Simulation summary

Calculations on Ni2O4Si olivine with HSE06 yield a computed band gap Eg of 5.13 eV.

Calculations on ordered Sr0.5Ca0.5O2 (C2, monoclinic) with HSE06 yield a computed band gap Eg of 5.28 eV.

With r²SCAN, we obtain for the (111) surface of Ti4Co7Si4 (P-43m) a surface energy γ of 2.48 J/m^2.

With r²SCAN+rVV10, we obtain for ClGaS4Zn3 (P-4, tetragonal) a net spin moment of 0.00 μ_B/atom.

Calculations on MgCdTe2 (I-42d) with r²SCAN+rVV10, without spin-orbit coupling, averaged at 300 K, over all directions yield an average effective mass of holes of 0.77 m_0.

Calculations on In2NTi3 (R3m, rhombohedral) with r²SCAN yield an enthalpy of formation of -0.69 eV atom⁻¹.

Calculations on Ba2N2O5SrTa2 (I4/mmm, tetragonal) with r²SCAN yield an enthalpy of formation of -2.64 eV atom⁻¹.

With r²SCAN+rVV10, we obtain for chalcopyrite LiGaTe2 (I-42d) a mass per unit volume of 4.67 g/cm^3, a ΔE vs. competing phases of -20 meV atom⁻¹ and a cohesive energy of the solid of 3.13 eV atom⁻¹.

Calculations on a K dopant on a Ba site in Ba3PtS4Se2Zr (P21/c, monoclinic) with the study of a defect (r²SCAN, against HSE06's band edges, with one trapped carrier's self-interaction removed) yield a formation energy of the defect with the Fermi level at mid-gap, under growth conditions that favour it of 0.08 eV.

With r²SCAN, we obtain for the (10-11) surface of BaO9Si4 (P-6c2, hexagonal) (remark: perhaps lowered by a distortion) a surface energy γ of 1.56 J/m^2.

Calculations on NaGdGe38Se8S32 (P-1) with HSE06 yield a computed band gap Eg of 0.77 eV.

Calculations on R8 Sn with a learned potential, on slabs that it relaxed and DFT didn't yield an average surface energy of the equilibrium crystal shape from slabs relaxed with a machine-learned potential rather than DFT of 0.68 J/m^2, a surface area share of the dominant form in the equilibrium morphology (slabs relaxed by ML potential, not DFT) of 10 %, a Wulff shape flatness (MLIP-relaxed slabs, no DFT relaxation) of 1.04, an elongation of the Wulff construction from slabs optimized with a machine learning interatomic potential but not with DFT of 1 and a sphericity Ψ of the Wulff construction from slabs optimized with a machine-learned interatomic potential and not with DFT of 0.98.

Calculations on the (01-12) surface of Y2ZrN3 (P-3m1) with r²SCAN yield a work function φ of 1.74 eV.

With r²SCAN, we obtain for the (11-1) surface of Gd2B5 (P21/c) a surface energy γ of 1.59 J/m^2.

With r²SCAN, we obtain for CaTe2O7 (P212121) a compression modulus of 78 GPa.

Calculations on Li2Ni23O24 (P2/m, monoclinic) with r²SCAN+U yield a Young's modulus E of 247 GPa.

With r²SCAN, we obtain for F6PmSm (P321, trigonal) an average volume per atom of 12.4 Å^3/atom.

Calculations on K2NaBiO4 (P2/c) (atoms: as cut, against: water) with G₀W₀@r²SCAN yield a computed G₀W₀ quasiparticle band gap of 3.27 eV.

Calculations on the (10-10) surface of Cu3Mg2Si (P63/mmc, hexagonal) with r²SCAN yield a work function φ of 4.00 eV.

With r²SCAN, we obtain for La2Ga3 (Cmcm) an enthalpy of formation of -0.77 eV atom⁻¹.

Calculations on the (301) surface of IrTe4Y (Pnma, orthorhombic) with r²SCAN+rVV10 yield a surface energy γ of 0.63 J/m^2.

Calculations on Ba5P3 (Cmcm) with r²SCAN+rVV10 yield a shear modulus μ of 8 GPa and a Young's modulus E of 20 GPa.

With optB86b-vdW, we obtain for Tl2SrTe2 (R-3m) a mass per unit volume of 6.86 g/cm^3 and a ΔE vs. competing phases of 30 meV atom⁻¹.

Calculations on H2N3O9Rb (P1, triclinic) with HSE06 yield a computed band gap Eg of 4.80 eV.